DFT results

At the DFT (r2SCAN) level, S at an O vacancy near the interface of SiO2 with the polar faces of 4H-SiC (0.9 Å into the a-SiO2 from interface 1, (0001) Si face of 4H-SiC in contact with SiO2) (remark: one site in one model; its rebonding leaves an atom further out short of a bond; not checked against measurements) shows a binding energy (positive if bound) relative to a free S atom (charge +2 before and after) of 2.45 eV.

According to LAK on r2SCAN geometries, Zn-doped InAlP2 (P-4m2, 3.12% of In sites substituted, 3.4×10²⁰ cm⁻³) (ordered alloy, neutral dopants in a periodic supercell, undoped r2SCAN lattice parameters, without SOC) (remark: the same calculation in HSE06 missed its lab check) has an optical effective mass of the holes of 0.653 m_e and a unscreened plasma energy of 0.848 eV.

According to rev-vdW-DF2, an ordered monolayer of the aminosilane C10H16F9NSi (O-H* + R-SiMe2(NMe2) → O-SiMe2R* + HNMe2, R = 1H,1H,2H,2H-perfluorohexyl) on 4H-SiC(0001), with one OH on each top Si atom (2.44 molecules per nm², 1 per cell) (remark: this kind of calculation missed its lab check; on the hexagonally stacked one of this polytype's two terraces) has a monolayer thickness (from the uncoated surface's top atom to the molecules', not counting H) of 8.7 Å.

According to r2SCAN ΔSCF on r2SCAN+rVV10 geometries, a C atom (in C7H12NZr; bonded to 3 H and N; one of 2 alike) of the adsorbed product of the step O-Zr(C5H5)(NMe2)2* → O-ZrH(C5H5)(NMe2)* + MeN=CH2 (earlier: ZrCp(NMe2)3 binds at O-H and loses NMe2 as HNMe2) on α-cristobalite SiO2(101) surface with 4.9 single silanol groups per nm² (adsorption density 0.61 nm⁻²) (remark: not checked against measurements; the product may have lower forms) has a core-level C 1s binding-energy shift (relative to C bonded to 3 H and N in gaseous ZrCp(NMe2)3) of 0.11 eV.

According to PBEsol ΔSCF on r2SCAN+rVV10 geometries, a Si atom (in SiH2; bonded to 2 H, and to 3 Al of the surface) of the adsorbed product of the step SiH2Cl* → SiH2* + Cl* (earlier: SiH2Cl2 dissociates at its bond to Cl) on clean Al(111) (adsorption density 0.91 nm⁻²) (remark: not checked against measurements; the product may have lower forms) has a core-level Si 2p3/2 binding-energy shift (relative to Si bonded to 2 H and 2 Cl in gaseous SiH2Cl2, after adding the adsorbate-free surface's work function) of -5.22 eV.

At the DFT-PBEsol level, disilicon dinitride oxide (Si2N2O) (Cmc2_1, no. 36) (sinoite structure (lattice parameters c < b < a), tension along [100] under uniaxial stress) shows a true tensile stress (at 15% tensile strain) of 40.5 GPa, a true tensile stress (at 17.5% tensile strain) of 46.5 GPa, a true tensile stress (at 20% tensile strain) of 51.8 GPa, a true tensile stress (at 22.5% tensile strain) of 56.7 GPa, a true tensile stress (at 25% tensile strain) of 60.9 GPa and a true tensile stress (at 27.5% tensile strain) of 64.4 GPa.

At the PBEsol on HSE06 geometries level, Co on Sn's site in rutile SnO2 (P42/mnm) (charge 0, spin 1/2, about D2h symmetry, nucleus: Sn with 6 O at 2.04 to 2.11 Å, 3.66 Å from the atom with the most spin, mean of 4 alike) (remark: the isotropic part lacks core polarization) shows an isotropic ¹¹⁹Sn hyperfine coupling a of 26.1 MHz and an axial ¹¹⁹Sn hyperfine coupling b (A∥ = a + 2b) of 0.66 MHz.

At the r2SCAN molecular dynamics level, the recoil ejection of HfF5 from the surface of rearranged form of amorphous HfO2 with F, then modified (O replaced by 2 F: 5.0 per nm²) (collective kick of the HfF5 unit (shared ligands in) along the surface normal, outward, 2 Hf–F and 4 F–Hf bonds to the surface, Hf at −1.82 Å relative to the highest atom, 1.19 nm² cell, 0 K, one 7.741 eV trajectory) (remark: may be off, as the trajectory didn't conserve energy well; a learned potential made the glass) shows an angle of its flight from the normal (as the HfF4 comes clear) of 31 degrees, a kinetic energy of its lateral motion (as the HfF4 comes clear) of 0.17 eV, a kinetic energy of its rotation and vibration (as the HfF4 comes clear) of 1.12 eV, a kinetic energy of the slab (as the HfF4 comes clear) of 1.45 eV and a largest displacement in the slab (as the HfF4 comes clear) of 2.14 Å.

According to HSE06//r2SCAN+rVV10, the reaction S(g) → S(surface) on S-covered Ge(100) at 0.8 S atoms/nm², starting from the clean p(2×2) buckled-dimer surface (1.28 nm² surface cell) (remark: r2SCAN+rVV10 missed its lab check on metals) has a mean reaction energy (from zero up to this coverage) of -3.81 eV.

At the r2SCAN+rVV10 level, the reaction O-H* + VOCl3 → O-VOCl2* + HCl (first ligand exchange) on hydroxylated α-Al2O3(0001), with 15.3 bridging OH per nm² (1.37 nm² cell) (remark: this method missed its lab check on barriers; a higher saddle may lie on the way; the path ends above the lowest product, and the step's own rise may be far lower; the saddle covers only a later part of the step) shows an overall barrier (largest rise from any state to a later one, desorption included) of 0.62 eV.

At the LC-ωPBE level, Si• with Ge, O and Si back bonds near the interface of HfO2/SiO2 on Si0.5Ge0.5(001) coherently strained to Si (0.4 Å into the Si0.5Ge0.5 from interface 4, the lower (001) face of Si0.5Ge0.5 against SiO2, total charge 0, reaction: among the atoms of Si• + HF, a step that breaks Hf-F and forms Si-F) (remark: one path at one site in one model; the reactants have a lower arrangement; not checked against measurements) shows an energy of the initial state relative to the neutral dangling bond alone and HF in the gas of -1.90 eV.

According to HSE06 ΔSCF on r2SCAN+rVV10 geometries, an N atom (in C3H8N; bonded to 2 C, and to Al of the surface) of reacted Hf(NEtMe)4 (split into C9H24HfN3 (on Al and N) and C3H8N (on Al)) on clean AlN(10-10) (adsorption density 0.59 nm⁻²) (remark: its lab check passed, but had no case like this; other products may be lower) has a core-level N 1s binding energy (from the vacuum level of the adsorbate-free surface, calibrated to one measured line) of 402.71 eV and a core-level N 1s binding-energy shift (relative to the substrate's own line) of 1.59 eV.